Calculated properties

Hf₁₅NbNi₁₆Sn₁₆ (I4̄3m)
functional: r2SCAN
total magnetic moment per atom: 0.00 μB per atom

PrNiGe (I4₁md)
functional: PBEsol
remark: 4f moments left out
total magnetic moment per atom: 0.00 μB per atom

ZrSnGe (P4/nmm)
functional: r2SCAN+rVV10
total magnetic moment per atom: 0.00 μB per atom

InSnF3 (P-1)
functional: optB86b-vdW
total magnetic moment per atom: 0.00 μB per atom